PET-OMat-S (machine-learned potential) gives K6Se4Zn (P63mc) (+0.75% biaxial strain in the (0001) plane) an E_strained − E_unstrained of 0.412 meV per atom and a mean biaxial stress (tension positive) of 0.256 GPa.